bare W(110) slab, inhibitor layer of aniline (bound by aniline → C6H6N* + ½ H2), 1.48 nm² cell; rev-vdW-DF2//r2SCAN+rVV10 (remark: r2SCAN+rVV10 missed its lab check on layers' densities and losses); reaction energy per additional molecule on increasing the coverage from 0 to 0.7 nm⁻² -2.65 eV; reaction energy per additional molecule on increasing the coverage from 0.7 to 1.3 nm⁻² -2.78 eV
gas-phase reaction MoO2(acac)2 + H2 → MoO2H(acac) + Hacac, acac: acetylacetonato; CCSD(T)//PBE0-D3(BJ) (remark: not checked against measurements); molar enthalpy of reaction, Δ_rH_m, at 298 K 119.8 kJ mol⁻¹
surface reaction HI(ads) + O(ads) → OH(ads) + I(ads) on Ni-terminated δ-Ni2Si(100) (lattice parameters b < a < c); harmonic transition-state theory on optB88-vdW//rev-vdW-DF2 (remark: the same calculation in rev-vdW-DF2 missed its lab check on barriers); log10 of the forward rate coefficient in s⁻¹ per surface site at 200 °C, for unit coverages of the reactants 11.9; log10 of the forward rate coefficient in s⁻¹ per surface site at 300 °C, for unit coverages of the reactants 12.0; log10 of the forward rate coefficient in s⁻¹ per surface site at 400 °C, for unit coverages of the reactants 12.0; 300 °C reverse rate constant per site at unit coverages, log10(k/s⁻¹) 0.1
monoclinic ZrO2 (space group P21/c), Co at the Zr position, net spin 5 μB at charge +2 and 4 μB at charge +1; HSE06 (remark: the same atoms are lower as another defect; the spin is unsure; such values missed their lab check); accepting-mode phonon energy ħΩ for charge state +2, along the +2/+1 configuration coordinate 34 meV; structural relaxation energy of the q = +1 state from the atomic positions of the q = +2 state 1.19 eV; S (q = +1, from the q = +2 geometry) 27; accepting-mode phonon energy ħΩ for charge state +1, along the +2/+1 configuration coordinate 38 meV; full width at half maximum of the emission band at 0 K for electron capture at charge +2 0.55 eV
dissociative electron attachment to gas-phase BF2Br yielding F⁻ and BFBr; r2SCAN-D4//ωB97X-D3(BJ) (remark: not checked against measurements); reaction threshold energy from thermochemistry at 0 K 3.71 eV
exchange reaction In(CH3)3(g) + AlH(CH3)2(g) → InH(CH3)2(g) + Al(CH3)3(g); collision theory for hard spheres 5 Å across (remark: not checked against measurements; no saddle was found, and the real rate may be far lower; one step's saddle wasn't found in DFT); decadic logarithm of an upper limit on the reaction rate constant in cm³ per molecule per second at 100 °C in the high-pressure limit -9.5; decadic logarithm of an upper limit on the reaction rate constant in cm³ per molecule per second at 200 °C in the high-pressure limit -9.4; decadic logarithm of an upper limit on the reaction rate constant in cm³ per molecule per second at 300 °C in the high-pressure limit -9.4; decadic logarithm of an upper limit on the reaction rate constant in cm³ per molecule per second at 400 °C in the high-pressure limit -9.4
α-Al2O3 (space group R-3c), vacancy of O next to a vacancy of O, charge -1, spin 1/2, about Ci symmetry, nucleus: Al with 3 O at 1.88 to 2.06 Å, with the most spin, mean of 2 alike; HSE06 (remark: the isotropic part lacks core polarization); ²⁷Al isotropic hyperfine coupling constant 241 MHz; axial part b of the aluminum-27 hyperfine interaction (A∥ = A_iso + 2b) 25.1 MHz
electron-induced ion-pair dissociation of gaseous InBr3(CO) into CO⁺ and InBr3⁻; r2SCAN-D4//ωB97X-D3(BJ) (remark: not checked against measurements); reaction threshold energy from thermochemistry at 0 K 11.62 eV
elementary step CH3C(CH)CH3* + * → CH3C(C)CH3* + H* on Mo(110); harmonic transition-state theory on RPBE//rev-vdW-DF2; log10 k_f(200 °C) in s⁻¹ 10.8; log10 k_f(300 °C) in s⁻¹ 11.3; log10 k_f(400 °C) in s⁻¹ 11.7; 300 °C reverse rate constant per site at unit coverages, log10(k/s⁻¹) 5.5
a-In–Ga–Zn–O with cation ratio In:Ga:Zn = 2:1:1, In atom (bonded to 4 O at 2.06 to 2.24 Å), defect-free, quenched sample 2; r2SCAN (remark: such values missed their lab check, which had only other elements; a learned potential made the glass); ¹¹⁵In nuclear quadrupole coupling constant (C_Q) 308 MHz; EFG tensor asymmetry 0.89
low-density non-crystalline InGaZnO4 (mass density 5.53 g/cm³), Zn atom (bonded to 4 O; 3.98 Å from the defect) at an O vacancy (charge 0; the missing O was bonded to 2 In and 1 Ga; nearest metals In at 1.9 Å, In at 2.0 Å, Ga at 2.9 Å, Zn at 3.9 Å and Zn at 4.0 Å); r2SCAN (remark: not checked against measurements; a learned potential made the glass; with the core hole its sign may differ); initial-state chemical shift of the Zn 1s binding energy from its mean in the defect-free film 0.22 eV; Zn 1s BE shift (initial state only, same atom, defective minus pristine) -0.02 eV
the gas-phase dissociation InH(OH)⁻ → InH⁻ + OH; ωB97M-V//ωB97X-D3(BJ) (remark: not checked against measurements); energy of dissociation at 0 K 3.88 eV
unmodified tantalum (110), ordered monolayer of the carboxylic acid C13H26O2 (R-COOH → RCOO* + ½ H2, R = dodecyl), 5.21 molecules per nm², 2 per cell; r2SCAN+rVV10 on rev-vdW-DF2 geometries (remark: this kind of calculation missed its lab check; such changes were mostly too negative; a carboxylate has bent over, and binds through its carbon too); work-function modification Δϕ due to the coating -1.99 eV
N_O in amorphous In-Ga-Zn-O (In:Ga:Zn = 2:1:2), at an O site originally bonded to Zn at 1.88 Å, Ga at 2.07 Å, In at 2.16 Å, In at 2.34 Å; r2SCAN (remark: a learned potential made the glass; not checked against measurements, and a related check on crystals missed; the RPA puts such levels lower in energy; one site in one model); (+/-) thermodynamic transition level below the conduction band edge 0.56 eV
Zr substituting for one Ru atom at a depth of 4.3 Å in Al-terminated RuAl(100); r2SCAN+rVV10 on rescaled rev-vdW-DF2 geometries (remark: the same calculation in rev-vdW-DF2 missed its lab check on pure metals); formation energy of substitutional Zr on the Ru site (referenced to the elemental solids) 0.26 eV
2H-WSe2, Pd at the W position; HSE06 (remark: a charge may not be stable); q_min (lowest stable charge state) -2 e